Calculated properties

| Compound | Space group | System | Method | Formation energy [eV/atom] | observed |
|---|---|---|---|---|---|
| Zn2Be8PoTe9 | Cm | - | r²SCAN+rVV10 | -0.43 | - |
| Cd5Te4S | R3m | - | r²SCAN+rVV10 | -0.54 | - |
| RuMo<sub>2</sub>Te<sub>4</sub> | P-1, triclinic | - | r²SCAN+rVV10 | -0.36 | - |
| changchengite (BiIrS) | - | - | r²SCAN+rVV10 | -0.36 | - |
| NbTeSe | P-3m1 | - | r²SCAN+rVV10 | -0.77 | - |
| CsCl-type CoBe | - | - | r²SCAN | -0.17 | - |
| La6Zn2O6Te2Se3 | I-4m2 | - | HSEsol | -2.76 | - |
| AlW<sub>2</sub>O<sub>6</sub> | P-1, triclinic | - | r²SCAN | -2.46 | - |
| Sc10C3O8 | P-1 | - | r²SCAN | -2.76 | - |
| Li<sub>2</sub>FeO<sub>4</sub> | Fd-3m, cubic | - | r²SCAN+rVV10 | -1.55 | - |
| Nb<sub>5</sub>C<sub>6</sub> | Cmmm, orthorhombic | - | r²SCAN | -0.20 | - |
| TaNbSnC | P-3m1 | no spin | r²SCAN | -0.41 | - |
| TaMnAl | Cmcm, orthorhombic | - | r²SCAN | -0.32 | - |
| BaZr<sub>6</sub>Nb<sub>2</sub>Sb<sub>4</sub>S<sub>24</sub> | P-31m, trigonal | - | r²SCAN | -1.26 | - |
| NbW<sub>3</sub>Mo<sub>2</sub> | Imma, orthorhombic | - | r²SCAN | -0.06 | - |
| YThO3I | P4/nmm | - | r²SCAN | -3.59 | - |
| ThSb<sub>3</sub>N | P2<sub>1</sub>/m, monoclinic | - | r²SCAN+rVV10 | -0.86 | - |
| Cs<sub>2</sub>MgTe<sub>2</sub> | Pnnm, orthorhombic | - | r²SCAN+rVV10 | -1.16 | - |
| NiAlO(AsO<sub>4</sub>) | P-1, triclinic | - | r²SCAN+U | -2.03 | - |
| Ta<sub>2</sub>NiRhBe<sub>2</sub> | Cmcm, orthorhombic | - | r²SCAN | -0.36 | - |
| Th<sub>2</sub>C | R-3m, rhombohedral | - | r²SCAN+D4 | -0.26 | - |
| VBO<sub>4</sub> | I-4, tetragonal | - | r²SCAN+U+rVV10 | -2.38 | - |
| Mo<sub>4</sub>Cr<sub>4</sub>Mn<sub>4</sub>Si<sub>23</sub> | C2, monoclinic | - | r²SCAN | -0.26 | - |
| W2C | P4/nmm | - | vdW-DF-cx | 0.01 | W2C (hexagonal): formation enthalpy = -26.4 kJ/mol (298 K) |
| Sn<sub>3</sub>O<sub>4</sub>F<sub>4</sub> | P2<sub>1</sub>/c, monoclinic | - | r²SCAN+rVV10 | -2.26 | - |
| PrMgPt | P-62m | - | r²SCAN | -0.93 | - |
| CdIn<sub>2</sub>SnAs<sub>4</sub> | I-42m, tetragonal | - | r²SCAN+rVV10 | -0.27 | - |
| Zn<sub>3</sub>BeSe<sub>4</sub> | P-4m2, tetragonal | - | r²SCAN+rVV10 | -0.84 | - |
| MnNi<sub>6</sub>Ge<sub>6</sub> | P6/mmm, hexagonal | - | r²SCAN | -0.21 | - |
| Zr<sub>3</sub>WN<sub>6</sub> | Ia-3, cubic | - | r²SCAN | -1.39 | - |
| Sr<sub>3</sub>Cu<sub>2</sub>Mo<sub>4</sub>O<sub>16</sub> | P-1, triclinic | - | r²SCAN+U | -2.27 | - |
| LaOs<sub>2</sub>B<sub>2</sub> | I4/mmm, tetragonal | - | r²SCAN+rVV10 | -0.40 | - |